DFT results

Ti8N3O (C2/m); GGA-PBEsol; DOS near E$_F$ (about ±0.4 eV) 0.759 states/eV per atom
Ni5Al3 (Cmmm); OFR2; DOS near E$_F$ (about ±0.4 eV) 0.459 states/eV per atom
Mo1 Nb2 Si8 W1 (Cmm2, #35), neutral W on the Si site (next to 1 Mo, 4 Nb and 5 Si), supercell of 36 atoms; SG4; DOS near E$_F$ (about ±0.4 eV) 0.288 states/eV per atom
Au1 La5 Rh2 (Fmmm, #69), Ru dopant on a Rh site, 1-in-8 replacement; HSE; DOS near E$_F$ (about ±0.4 eV) 0.872 states/eV per atom
Ag1 Au2 Pd5 (Pbam, #55); r²SCAN+SOC; DOS near E$_F$ (about ±0.4 eV) 1.011 states/eV per atom
Ge1 Rh4 Sc2 Zn1 (C2/m, #12); SG4 (remark: doubtful: the average over energy may be far from the value at the Fermi level itself, and can even change the other way); DOS near E$_F$ (about ±0.4 eV) 0.260 states/eV per atom
Ge1 Mg2 Si1 Sr2 (P4mm, #99); HISS; DOS near E$_F$ (about ±0.4 eV) 0.041 states/eV per atom
Pt3 S3 Se7 Sn2 (P3m1, #156), neutral Se vacancy (site 4 of 7), supercell of 45 atoms; r²SCAN+rVV10; DOS near E$_F$ (about ±0.4 eV) 0.184 states/eV per atom
Mo1 Nb2 Se8 W1 (P1, #1); HSE; DOS near E$_F$ (about ±0.4 eV) 0.358 states/eV per atom
Mo3 Nb1 Se7 Te1 (P1, #1); mBEEF; DOS near E$_F$ (about ±0.4 eV) 0.373 states/eV per atom
Ba4 N1 Zn4 (I4/mmm, #139), Sr dopant on a Ba site, 1-in-16 replacement; HSE03; DOS near E$_F$ (about ±0.4 eV) 0.652 states/eV per atom
1T-silicon ditelluride; HSE06+D3(BJ) (remark: doubtful); DOS near E$_F$ (about ±0.4 eV) 0.293 states/eV per atom
Ga5 Mg2 (I4/mmm, #139); r²SCAN; DOS near E$_F$ (about ±0.4 eV) 0.228 states/eV per atom
Nb1 O6 Pb2 Ti1 (Fm$\bar{3}$m, #225), Bi dopant on a Pb site, 1-in-8 replacement; r²SCAN; DOS near E$_F$ (about ±0.4 eV) 0.350 states/eV per atom
Ag4 Cu1 (I4/mmm, #139); r²SCAN; DOS near E$_F$ (about ±0.4 eV) 0.251 states/eV per atom
SrAu2Ag2 (I4/mmm); rev-vdW-DF2; DOS near E$_F$ (about ±0.4 eV) 0.337 states/eV per atom
Ba1 Ir2 (P4$_3$32, #212), Cu dopant on an Ir site, 1-in-16 replacement; r²SCAN; DOS near E$_F$ (about ±0.4 eV) 0.590 states/eV per atom
vanadium dioxide(R), Se dopant on an O site, Se doping level: 25%; GGA-PBEsol; DOS near E$_F$ (about ±0.4 eV) 0.549 states/eV per atom; DOS spin polarization near E$_F$ 64.92 %; total spin moment per cell 2 μB; largest local spin magnetic moment μ$_{spin}$ 0.995 μB
Al8 Co4 Sc1 (I4/mmm, #139), neutral Sc on the Co site, supercell of 26 atoms; r²SCAN; DOS near E$_F$ (about ±0.4 eV) 0.512 states/eV per atom
1T-zirconium ditelluride, Pb dopant on a Zr site, Pb doping level: 11.1%; LDA; DOS near E$_F$ (about ±0.4 eV) 0.386 states/eV per atom
B2 VRu, Ca dopant on a vanadium site, Ca doping level: 6.25%; GGA-PBEsol; DOS near E$_F$ (about ±0.4 eV) 1.377 states/eV per atom
Mo3 N1 Ni2 (P4$_1$32, #213); BEEF-vdW (remark: doubtful: the average over energy may be far from the value at the Fermi level itself, and can even change the other way); DOS near E$_F$ (about ±0.4 eV) 0.649 states/eV per atom
C2 N2 S4 Sc5 Y3 (Cm, #8); LDA; DOS near E$_F$ (about ±0.4 eV) 0.254 states/eV per atom
Fe7GaAl4 (P-3m1), Sn substituting for Al (next to 1 Al, 10 Fe and 3 Ga), 1 in 12; GGA-PBEsol; DOS near E$_F$ (about ±0.4 eV) 0.815 states/eV per atom; DOS spin polarization near E$_F$ -31.39 %; total spin moment per cell 38.36 μB; largest local spin magnetic moment μ$_{spin}$ 2.216 μB
Au2Cu2Sn (I4mm), Pt substituting for Au (10-fold site), 1 in 10; r²SCAN+SOC; DOS near E$_F$ (about ±0.4 eV) 0.313 states/eV per atom
ScHfPd6 (P63/mmc); HSE; DOS near E$_F$ (about ±0.4 eV) 0.221 states/eV per atom
Br4 O1 Tl1 W1 (P$\bar{1}$, #2), N dopant on an O site, 1-in-4 replacement; r²SCAN+rVV10; DOS near E$_F$ (about ±0.4 eV) 0.527 states/eV per atom
Co1 Dy1 In5 (P4/mmm, #123), Sn dopant on an In site (12-fold site), 1-in-20 replacement; SOGGA; DOS near E$_F$ (about ±0.4 eV) 0.991 states/eV per atom; DOS spin polarization near E$_F$ -58.55 %; largest local spin magnetic moment μ$_{spin}$ 4.564 μB
Hf2 Mo1 Si2 Ti1 (P2$_1$/m, #11); HSE; DOS near E$_F$ (about ±0.4 eV) 0.487 states/eV per atom
Ca2 Ge1 Zn3 (Pmc2$_1$, #26); BEEF-vdW; DOS near E$_F$ (about ±0.4 eV) 0.375 states/eV per atom
Ta2RhAl3 (P63/mmc), Nb substituting for Ta, 1 in 12; r²SCAN+SOC; DOS near E$_F$ (about ±0.4 eV) 0.553 states/eV per atom
C2 N2 Nb3 Ti1 (R3m, #160), neutral N vacancy (next to 3 Nb and 3 Ti), supercell of 32 atoms; r²SCAN; DOS near E$_F$ (about ±0.4 eV) 0.330 states/eV per atom